{"formula": "NH2/α-Al2O3(0001) adsorption system, fluorinated surface with 15.3 bridging fluorine atoms/nm²", "case": "coverage 0.73 per nm², intact", "xc": "r²SCAN+rVV10", "remark": "not checked against measurements", "adsorption energy, negative when adsorption is favourable [eV]": -0.14}
{"formula": "atomic iodine adsorbed on TiN(100) exposing both N and Ti atoms", "xc": "RPBE//rev-vdW-DF2", "remark": "the same calculation in rev-vdW-DF2 missed its lab check", "surface binding energy of the adsorbate, E_b (negative if bound) [eV]": -2.56, "formation energy relative to HI(g) and H2(g) [eV]": -1.53}
{"formula": "N2H4 adsorbed on the Mo(111) surface", "xc": "r²SCAN+rVV10//rev-vdW-DF2", "remark": "the same calculation in rev-vdW-DF2 missed its lab check", "surface binding energy of the adsorbate, E_b (negative if bound) [eV]": -1.61, "formation energy relative to NH3(g) and H2(g) [eV]": 0.44}
{"formula": "Pt(MeCp)Me3 adsorbed on fluorinated wurtzite ZnO(10-10), with 11.9 F per nm²", "case": "coverage 0.75 per nm², intact", "xc": "RPBE-D3//r²SCAN+rVV10", "remark": "not checked against measurements; the surface is metastable, as it has a lower form; a bond of the surface opens", "adsorption energy, negative when adsorption is favourable [eV]": -0.97}